Computed values

V₂TcO₆ (space group C2/m)
functional: DFT-r2SCAN
density: 5.34 g/cm³
energy above competing phases: 11 meV/atom
cohesive energy: 5.93 eV/atom
states at Fermi level: 0.09 per eV per atom